Simulation summary

Crystal & Symmetry & Method & Formation enthalpy [eV per atom] \\
\hline
Y3LaO6 & Ia-3, no. 206 & DFT-HSE06 & -3.65 \\
Ba2Rh3 & P-3m1 & DFT-r2SCAN & -0.17 \\